According to PET-MAD-S 1.6 (machine-learned potential), CaCu2 (I4/mmm) (remark: without LO-TO splitting) has a highest zone-center phonon frequency of 215 cm-1. At the DFT-PBEsol level, Ge5Si (P3m1) (under biaxial strain of +2.25% in the (11-20) plane) (remark: without LO-TO splitting) shows a highest zone-center phonon frequency of 376 cm-1.